When orthorhombic Bi2NiBa in Cmcm is calculated with r²SCAN (remark: doubtful: it includes the strain energy of another functional's geometry), the formation energy from the elements is -0.54 eV/atom.
We ran GGA-PBEsol on cubic CdFe3 in Pm-3n and found that its formation energy from the elements is 0.39 eV/atom.
We ran PET-OMat-S (machine-learned potential) on tetragonal Y4SiSe3 in I4/mmm and found that its formation energy from the elements is -1.62 eV/atom.
When cubic AuCo4Ta in F-43m (spins ferromagnetic) is calculated with GGA-PBEsol, the formation energy from the elements is -0.13 eV/atom.
We ran rVV10 on triclinic C5H10N10S2 in P-1 and found that its formation energy from the elements is 0.17 eV/atom.
When tetragonal PbNi6Cr in P4/mmm is calculated with r²SCAN (remark: doubtful: it includes the strain energy of another functional's geometry), the formation energy from the elements is 0.12 eV/atom.
We ran GGA-PBEsol on tetragonal Lu2Sr3O5Te in P4/mmm and found that its formation energy from the elements is -2.91 eV/atom.
When tetragonal CdPb3Se4 in P4/mmm is calculated with MS2 (remark: doubtful: it includes the strain energy of another functional's geometry), the formation energy from the elements is -0.49 eV/atom.